Computed values

crystal & case & method & result \\
\hline
monoclinic HfO$_{2}$ (P21/c), 6.25% Ce on cation sites, with adjacent dopant planes stacked along the polar phase's c axis & Hf$_{30}$Ce$_{2}$O$_{64}$ cell at its equilibrium lattice parameters & r2SCAN+rVV10 & Ce effective coordination number 6.8; mean bond length around Ce 2.247 angstrom; Hf effective coordination number 6.7; mean bond length around Hf 2.130 angstrom; O effective coordination number 3.4; mean bond length around O 2.136 angstrom \\
cerium-doped tetragonal-phase Hf$_{0.5}$Zr$_{0.5}$O$_{2}$ (P42/nmc), doping level 6.25% of cation sites & in-plane cell vectors of the polar phase's (001) plane scaled by -2% biaxial strain, own orientation of lowest energy, one special quasi-random Hf$_{15}$Zr$_{15}$Ce$_{2}$O$_{64}$ cell & r2SCAN+rVV10 & Ce effective coordination number 7.7; mean bond length around Ce 2.281 angstrom; Hf effective coordination number 6.7; mean bond length around Hf 2.134 angstrom; Zr effective coordination number 7.0; mean bond length around Zr 2.154 angstrom \\